DFT results

r2SCAN predicts that CoIrZnGa (F-43m, No. 216) has a real part of the relative permittivity at 633 nm of -11 and an imaginary part of the dielectric function at 633 nm of 21.

r²SCAN+rVV10 predicts that La4IrSe3 (Cmmm) has a real part of the relative permittivity at 633 nm of 4.9 and an imaginary part of the dielectric function at 633 nm of 3.8.

r2SCAN predicts that Y3Rh7Pt2 (R-3m, No. 166) has a real part of the relative permittivity at 633 nm of -9.9 and an imaginary part of the dielectric function at 633 nm of 27.

r2SCAN gives PtAg2Au4 (C2/m, No. 12) a real part of the relative permittivity at 633 nm of -10 and an imaginary part of the dielectric function at 633 nm of 14.

r2SCAN gives La3PtN (Pnma, No. 62) a real part of the relative permittivity at 633 nm of -3.0 and an imaginary part of the dielectric function at 633 nm of 12.

r2SCAN predicts that Sc11Rh4Al9 (Cmmm) has a real part of the relative permittivity at 633 nm of -1.5 and an imaginary part of the dielectric function at 633 nm of 20.

r²SCAN+rVV10 gives Ce2AmBi3 (P-3m1, No. 164) a real part of the relative permittivity at 633 nm of 8.4 and an imaginary part of the dielectric function at 633 nm of 11.

r2SCAN predicts that RhCu4Zn (C2/m, No. 12) has a real part of the relative permittivity at 633 nm of -7.7 and an imaginary part of the dielectric function at 633 nm of 29.

r2SCAN predicts that Sr2AuZn4Ge3 (P-4m2, No. 115) has a real part of the relative permittivity at 633 nm of 7.6 and an imaginary part of the dielectric function at 633 nm of 17.

r2SCAN gives NaPt5Ge2 (Immm, No. 71) a real part of the relative permittivity at 633 nm of -2.5 and an imaginary part of the dielectric function at 633 nm of 23.

r2SCAN gives Hf2PTe (P63/mmc, No. 194) a real part of the relative permittivity at 633 nm of -0.59 and an imaginary part of the dielectric function at 633 nm of 11.

r2SCAN gives V2IrN (R-3m, No. 166) a real part of the relative permittivity at 633 nm of -9.7 and an imaginary part of the dielectric function at 633 nm of 31.

r2SCAN gives Ag2AuF (P4/mmm, No. 123) a real part of the relative permittivity at 633 nm of 0.96 and an imaginary part of the dielectric function at 633 nm of 1.9.

r2SCAN gives Ti2Ir6B (P4/mmm, No. 123) a real part of the relative permittivity at 633 nm of 29 and an imaginary part of the dielectric function at 633 nm of 33.

r2SCAN gives CaMg4Cu2 (P42/mnm, No. 136) a real part of the relative permittivity at 633 nm of -21 and an imaginary part of the dielectric function at 633 nm of 13.

r2SCAN gives CsCl-type LaIn a real part of the relative permittivity at 633 nm of -1.9 and an imaginary part of the dielectric function at 633 nm of 21.

r2SCAN predicts that BaIr3Ge2 (P6/mmm, No. 191) has a real part of the relative permittivity at 633 nm of -1.3 and an imaginary part of the dielectric function at 633 nm of 15.

r2SCAN gives BaNi4Sb12 (Im-3) a real part of the relative permittivity at 633 nm of 0.64 and an imaginary part of the dielectric function at 633 nm of 24.

r2SCAN gives ScPtIn2 (Cmcm, No. 63) a real part of the relative permittivity at 633 nm of -0.52 and an imaginary part of the dielectric function at 633 nm of 20.

r2SCAN predicts that AcFeCoB2 (I-4m2) has a real part of the relative permittivity at 633 nm of 1.8 and an imaginary part of the dielectric function at 633 nm of 16.

r2SCAN gives Sr2RhPdH6 (I4/mmm, No. 139) a real part of the relative permittivity at 633 nm of -7.7 and an imaginary part of the dielectric function at 633 nm of 5.8.

r2SCAN gives Ti3AuH3 (Pm-3n, No. 223) a real part of the relative permittivity at 633 nm of -0.80 and an imaginary part of the dielectric function at 633 nm of 18.

r2SCAN gives PdGa12Al6 (R-3) a real part of the relative permittivity at 633 nm of -31 and an imaginary part of the dielectric function at 633 nm of 33.

r2SCAN predicts that Mg2In9Bi (P4/mmm, No. 123) has a real part of the relative permittivity at 633 nm of -41 and an imaginary part of the dielectric function at 633 nm of 20.